Simulation summary

Calculations on Sr2ZnOsO6 (I4/m) with r2SCAN, with independent particles yield a film's extinction coefficient k at 193 nm of 0.85 and a film's refractive index n at 193 nm of 2.30. With r2SCAN meta-GGA, we obtain for Cu2SiSeS2 (Imm2) an energy of formation of -0.49 eV per atom. Calculations on the (110) facet of Nb3As (P4_2/n) with r2SCAN meta-GGA yield a surface energy of 1.66 J/m². Calculations on CuHg2InS4 (Pmn21) with r2SCAN meta-GGA yield a volume of 23.5 Å³ per atom. With AMSET in r2SCAN, we obtain for ilmenite sodium niobate (temperature: 300, carriers: holes, doping: 19) a mobility of holes at 300 K by AMSET of 4 cm²/(V s), a Seebeck coefficient with 10¹⁹ holes per cm³ at 300 K by AMSET of 592 μV/K and a peak power factor with holes at 300 K by AMSET of 29.3 μW/(cm K²). With r2SCAN meta-GGA, we obtain for the (301) facet of Nb2MoB2 (P4/mbm) a work function of 4.12 eV. Calculations on perovskite potassium zinc fluoride (Pm-3m) with HSE06 hybrid DFT yield a computed least direct gap of 8.07 eV. Calculations on Ba4Ga3Si (Pmm2) with optB86b-vdW yield an energy of formation of -0.43 eV per atom. Calculations on the (110) facet of CuS2Br6 (P-1) with r2SCAN+rVV10 yield a work function of 5.88 eV. Calculations on Sr4Os6O19 (I23) with r2SCAN meta-GGA yield a net moment of 0.00 μB per atom. Calculations on ZnSnAsP (I2_12_12_1) with harmonic phonons in HSE06 (as a correction to r2SCAN's) yield a root-mean-square displacement of Sn along one axis at 298 K by HSE06 of 0.092 Å and a mean frequency of Sn's vibrations by HSE06 of 140 cm⁻¹. With r2SCAN+U, we obtain for the (210) facet of nickel metavanadate (P4_2/mnm) (remark: perhaps lowered by a distortion) a surface energy of 0.61 J/m².